Computed values

According to HSE06, ordered Rb₀.₅Li₀.₅I [No. 63] has a calculated electronic band gap of 4.80 eV.

According to SCAN, LaRuIn₅ [No. 123] has a calculated electronic band gap of 0.00 eV.

According to LDA (VWN), NaLiCdO₂ [No. 156] has a calculated electronic band gap of 0.93 eV.

According to r²SCAN+SOC, HfSn₂Te₆ [No. 164] (biaxially strained by -1% in the (0001) plane) has a calculated electronic band gap of 0.00 eV.

At the HSE12 level, LuNi₄Sn [No. 65] shows a calculated electronic band gap of 0.00 eV.

At the HSE06 level, 3C-SiC [F-43m] (+1.5% biaxial strain in the (110) plane) shows a calculated electronic band gap of 2.11 eV. As measured, unstrained SiC (3C, zincblende, F-43m) has a band gap of 2.4 eV (298 K).

At the r2SCAN level, HfTi₂GeC₄ [No. 156] (in the unit cell of HfTi₂SiC₄) shows a calculated electronic band gap of 0.96 eV.

According to PBEsol, Ba₄BiSb₃O₁₀ [No. 1] has a calculated electronic band gap of 1.86 eV.

According to HSE06, ordered Ga₀.₂₅Al₀.₁₂₅In₀.₆₂₅N [No. 1] has a calculated electronic band gap of 1.62 eV.

At the HSE06 level, Ba₃B₂Ti₃O₁₂ [No. 189] (biaxially strained by -0.8% in the (0001) plane) shows a calculated electronic band gap of 3.73 eV.

At the r²SCAN0 level, K₃GeSe₃ [No. 12] shows a calculated electronic band gap of 3.70 eV.

According to WC, La₃CdAl₃Ge₂ [No. 189] has a calculated electronic band gap of 0.00 eV.